DFT results

With r²SCAN+rVV10 with HSE06 band edges, we obtain for tetragonal GeO2(100) with a LaMg(100) overlayer (remark: this method failed a lab check: a barrier's change between two metals on one substrate) an electron barrier of 0.07 eV and a hole barrier of 3.68 eV. Calculations on Au deposited on CdS(10-10) with r²SCAN with HSE06 band edges (remark: this method failed a lab check: a barrier's change between two contacts on one III–V crystal; this method failed a lab check: a barrier's change between two nitrides or other such compounds on Si or Ge) yield an electron barrier of 0.58 eV and a hole barrier of 1.58 eV. In experiments on Au on CdS, the Schottky barrier for electrons is 0.78 eV (n-type). Calculations on Sr4As2O(001) with a TiSe(10-10) overlayer with r²SCAN+rVV10 with HSE06 band edges (remark: this method failed a lab check: a barrier's change between two metals on one substrate) yield an electron barrier of 0.40 eV and a hole barrier of 1.35 eV. Calculations on CaMg2N2(0001) with a Ta(111) overlayer with r²SCAN+rVV10 with HSE06 band edges (remark: this method failed a lab check: a barrier's change between two metals on one substrate) yield an electron barrier of 1.03 eV and a hole barrier of 2.28 eV. With r²SCAN with HSE06 band edges, we obtain for Sr deposited on Cd2SeTe(110) (remark: this method failed a lab check: a barrier's change between two contacts on one III–V crystal; this method failed a lab check: a barrier's change between two nitrides or other such compounds on Si or Ge) an electron barrier of -0.50 eV and a hole barrier of 1.59 eV. Calculations on a CuZn(110) coating on Mg-terminated KMgF3(001) with r²SCAN+rVV10 with HSE06 band edges yield an electron barrier of 4.83 eV. With HSE06 hybrid DFT, we obtain for W substituting for Ti at the C49-TiSi2(131)/Si(111) interface (1.3×10¹⁴ atoms/cm²) (remark: an idealized interface; the same calculation in r2SCAN failed its lab check) an electron barrier of 0.86 eV and a hole barrier of 0.29 eV. With HSE06 hybrid DFT, we obtain for hydrogen interstitial at the TiSi(101)/Si(001) interface (1.69×10¹⁴ atoms/cm²) (remark: an idealized interface; the same calculation in r2SCAN failed its lab check) an electron barrier of 0.55 eV and a hole barrier of 0.61 eV. Calculations on ScGa deposited on InAs(001) with r²SCAN with HSE06 band edges (remark: this method failed its lab check) yield an electron barrier of -0.63 eV and a hole barrier of 0.88 eV. With r²SCAN with hybrid band edges, we obtain for a-TbO0.91N0.39 on a GaAs substrate (remark: a learned potential made the glass; this method failed its lab check; 4f levels left out) an electron barrier of 1.064 eV and a hole barrier of 0.901 eV. Calculations on Cs2P3(001) with a RhTe(10-11) overlayer with r²SCAN+rVV10 with HSE06 band edges (remark: this method failed a lab check: a barrier's change between two metals on one substrate) yield an electron barrier of 1.33 eV and a hole barrier of 0.06 eV. Calculations on an Au(001) coating on BeO(11−20) with r²SCAN+rVV10 with HSE06 band edges yield an electron barrier of 5.68 eV. Calculations on MgB7(010) with a δ-NbN(100) overlayer with r²SCAN+rVV10 with HSE06 band edges (remark: this method failed a lab check: a barrier's change between two metals on one substrate) yield an electron barrier of 1.36 eV and a hole barrier of 0.79 eV. With r²SCAN+rVV10 with HSE06 band edges, we obtain for a TiN(001) coating on CaCO3(10−14) an electron barrier of 2.36 eV. Calculations on a-Sr0.6Zr0.4O1.02N0.25 on a GaN substrate with r²SCAN with hybrid band edges (remark: a learned potential made the glass; this method failed a lab check: barrier for electrons) yield an electron barrier of 1.103 eV. Calculations on Sc5Si3 deposited on Si(001), with La segregation with r²SCAN with HSE06 band edges (remark: this method failed its lab check) yield an electron barrier of 0.17 eV and a hole barrier of 0.94 eV.